Calculated properties

| crystal | space group | theory | result |
|---|---|---|---|
| Ba7Al4Ge9 | Fmm2 | r2SCAN | mean Bader basin volume V$_{Bader}$ of Ba 29.5 Å³; mean Bader basin volume V$_{Bader}$ of Al 14.7 Å³; mean Bader basin volume V$_{Bader}$ of Ge 35.3 Å³ |
| BiTi$_2$ | Cmcm | r2SCAN | mean Bader basin volume V$_{Bader}$ of Ti 14.7 Å³; mean Bader basin volume V$_{Bader}$ of Bi 29.6 Å³ |
| CuNi$_3$ | P4/mmm | r2SCAN | mean Bader basin volume V$_{Bader}$ of Ni 10.7 Å³; mean Bader basin volume V$_{Bader}$ of Cu 10.9 Å³ |
| CuS2O5 | C2/c | r2SCAN+rVV10 | mean Bader basin volume V$_{Bader}$ of Cu 10.6 Å³; mean Bader basin volume V$_{Bader}$ of S 12.6 Å³; mean Bader basin volume V$_{Bader}$ of O 14.4 Å³ |
| CdRaP$_2$O$_7$ | P-1 | r2SCAN | mean Bader basin volume V$_{Bader}$ of Ra 27.3 Å³; mean Bader basin volume V$_{Bader}$ of Cd 14.8 Å³; mean Bader basin volume V$_{Bader}$ of P 2.8 Å³; mean Bader basin volume V$_{Bader}$ of O 15.3 Å³ |
| SnBF$_4$I | C2/m | r2SCAN+rVV10 | mean Bader basin volume V$_{Bader}$ of Sn 26.8 Å³; mean Bader basin volume V$_{Bader}$ of B 1.0 Å³; mean Bader basin volume V$_{Bader}$ of I 44.0 Å³; mean Bader basin volume V$_{Bader}$ of F 15.5 Å³ |
| Ni$_2$Hf$_2$Si$_3$ | Cmcm | r2SCAN | mean Bader basin volume V$_{Bader}$ of Hf 13.4 Å³; mean Bader basin volume V$_{Bader}$ of Ni 12.8 Å³; mean Bader basin volume V$_{Bader}$ of Si 16.0 Å³ |
| PtCa$_2$Si$_2$ | C2/m | r2SCAN | mean Bader basin volume V$_{Bader}$ of Ca 13.7 Å³; mean Bader basin volume V$_{Bader}$ of Pt 30.7 Å³; mean Bader basin volume V$_{Bader}$ of Si 23.1 Å³ |
| Rh$_2$Sc$_3$Si$_4$ | C2/m | r2SCAN | mean Bader basin volume V$_{Bader}$ of Sc 11.0 Å³; mean Bader basin volume V$_{Bader}$ of Rh 20.7 Å³; mean Bader basin volume V$_{Bader}$ of Si 18.3 Å³ |
| Nb$_2$Ti$_2$BaO$_6$ | P4/mmm | r2SCAN+U | mean Bader basin volume V$_{Bader}$ of Ba 21.3 Å³; mean Bader basin volume V$_{Bader}$ of Ti 8.4 Å³; mean Bader basin volume V$_{Bader}$ of Nb 14.0 Å³; mean Bader basin volume V$_{Bader}$ of O 12.1 Å³ |
| NiV$_2$P$_3$ | C2/m | r2SCAN | mean Bader basin volume V$_{Bader}$ of V 9.3 Å³; mean Bader basin volume V$_{Bader}$ of Ni 10.2 Å³; mean Bader basin volume V$_{Bader}$ of P 17.0 Å³ |
| Pt$_4$FeNb | C2/m | r2SCAN | mean Bader basin volume V$_{Bader}$ of Nb 11.8 Å³; mean Bader basin volume V$_{Bader}$ of Fe 10.4 Å³; mean Bader basin volume V$_{Bader}$ of Pt 17.2 Å³ |
| Al$_3$Pd$_2$Sc$_2$ | C2/m | r2SCAN | mean Bader basin volume V$_{Bader}$ of Sc 11.9 Å³; mean Bader basin volume V$_{Bader}$ of Pd 29.6 Å³; mean Bader basin volume V$_{Bader}$ of Al 13.1 Å³ |
| PuRb$_2$Si$_3$O$_9$ | P6$_3$/m | r2SCAN+U | mean Bader basin volume V$_{Bader}$ of Rb 27.2 Å³; mean Bader basin volume V$_{Bader}$ of Pu 16.3 Å³; mean Bader basin volume V$_{Bader}$ of Si 2.8 Å³; mean Bader basin volume V$_{Bader}$ of O 17.6 Å³ |
| Ba3FeUS6 | R-3c | r2SCAN+rVV10 | mean Bader basin volume V$_{Bader}$ of Ba 25.9 Å³; mean Bader basin volume V$_{Bader}$ of Fe 10.9 Å³; mean Bader basin volume V$_{Bader}$ of U 21.0 Å³; mean Bader basin volume V$_{Bader}$ of S 28.5 Å³ |
| TaRuAu | I4mm | r2SCAN | mean Bader basin volume V$_{Bader}$ of Ta 12.8 Å³; mean Bader basin volume V$_{Bader}$ of Ru 16.9 Å³; mean Bader basin volume V$_{Bader}$ of Au 19.2 Å³ |
| ordered Sr$_{0.5}$Ca$_{0.5}$MgSn | P-3m1 | r2SCAN | mean Bader basin volume V$_{Bader}$ of Sr 22.4 Å³; mean Bader basin volume V$_{Bader}$ of Ca 15.3 Å³; mean Bader basin volume V$_{Bader}$ of Mg 9.2 Å³; mean Bader basin volume V$_{Bader}$ of Sn 57.2 Å³ |
| Y$_2$CaSe$_4$ | Cmcm | r2SCAN+rVV10 | mean Bader basin volume V$_{Bader}$ of Ca 14.6 Å³; mean Bader basin volume V$_{Bader}$ of Y 15.0 Å³; mean Bader basin volume V$_{Bader}$ of Se 35.4 Å³ |
| Sn$_6$Au$_3$Pt | P2$_1$/c | r2SCAN | mean Bader basin volume V$_{Bader}$ of Pt 24.4 Å³; mean Bader basin volume V$_{Bader}$ of Au 25.1 Å³; mean Bader basin volume V$_{Bader}$ of Sn 23.0 Å³ |
| Sb$_3$O$_4$F | Cc | r2SCAN+rVV10 | mean Bader basin volume V$_{Bader}$ of Sb 20.6 Å³; mean Bader basin volume V$_{Bader}$ of O 14.4 Å³; mean Bader basin volume V$_{Bader}$ of F 16.2 Å³ |
| PtRhCa$_4$ | C2/c | r2SCAN | mean Bader basin volume V$_{Bader}$ of Ca 17.5 Å³; mean Bader basin volume V$_{Bader}$ of Rh 39.6 Å³; mean Bader basin volume V$_{Bader}$ of Pt 51.6 Å³ |
| Bi$_2$Pd$_5$Ba | Immm | r2SCAN | mean Bader basin volume V$_{Bader}$ of Ba 25.9 Å³; mean Bader basin volume V$_{Bader}$ of Pd 20.2 Å³; mean Bader basin volume V$_{Bader}$ of Bi 24.5 Å³ |
| Ga$_2$V$_3$Ta | C2/m | r2SCAN | mean Bader basin volume V$_{Bader}$ of Ta 17.2 Å³; mean Bader basin volume V$_{Bader}$ of V 12.3 Å³; mean Bader basin volume V$_{Bader}$ of Ga 16.6 Å³ |
| GaLa$_6$Si$_2$ | Immm | r2SCAN | mean Bader basin volume V$_{Bader}$ of La 29.6 Å³; mean Bader basin volume V$_{Bader}$ of Ga 38.0 Å³; mean Bader basin volume V$_{Bader}$ of Si 28.6 Å³ |
| PdTiSe2 | P2_1/c, #14 | r2SCAN+rVV10 | mean Bader basin volume V$_{Bader}$ of Pd 18.6 Å³; mean Bader basin volume V$_{Bader}$ of Ti 9.9 Å³; mean Bader basin volume V$_{Bader}$ of Se 28.9 Å³ |
| NbInEu$_2$O$_6$ | P2$_1$/c | r2SCAN | mean Bader basin volume V$_{Bader}$ of Eu 17.0 Å³; mean Bader basin volume V$_{Bader}$ of In 11.2 Å³; mean Bader basin volume V$_{Bader}$ of Nb 9.2 Å³; mean Bader basin volume V$_{Bader}$ of O 13.1 Å³ |
| Ga$_{10}$PdSr$_2$ | I4/mmm | r2SCAN | mean Bader basin volume V$_{Bader}$ of Sr 19.2 Å³; mean Bader basin volume V$_{Bader}$ of Pd 20.3 Å³; mean Bader basin volume V$_{Bader}$ of Ga 20.1 Å³ |
| Cu$_7$Ca$_3$Ge$_4$ | Imm2 | r2SCAN | mean Bader basin volume V$_{Bader}$ of Ca 12.9 Å³; mean Bader basin volume V$_{Bader}$ of Cu 15.6 Å³; mean Bader basin volume V$_{Bader}$ of Ge 21.1 Å³ |
| SbF3 | Imm2 | r2SCAN+rVV10 | mean Bader basin volume V$_{Bader}$ of Sb 18.8 Å³; mean Bader basin volume V$_{Bader}$ of F 14.2 Å³ |
| C$_9$H$_{10}$NO$_9$Tb | P-1 | r2SCAN+rVV10 | mean Bader basin volume V$_{Bader}$ of N 13.3 Å³; mean Bader basin volume V$_{Bader}$ of H 4.1 Å³; mean Bader basin volume V$_{Bader}$ of Tb 13.3 Å³; mean Bader basin volume V$_{Bader}$ of C 7.8 Å³; mean Bader basin volume V$_{Bader}$ of O 16.1 Å³ |
| Al$_3$Fe$_4$Mn | P4/mmm | r2SCAN | mean Bader basin volume V$_{Bader}$ of Mn 12.4 Å³; mean Bader basin volume V$_{Bader}$ of Fe 15.5 Å³; mean Bader basin volume V$_{Bader}$ of Al 9.4 Å³ |
| NiSrGe | Pnma | r2SCAN | mean Bader basin volume V$_{Bader}$ of Sr 20.4 Å³; mean Bader basin volume V$_{Bader}$ of Ni 18.3 Å³; mean Bader basin volume V$_{Bader}$ of Ge 28.9 Å³ |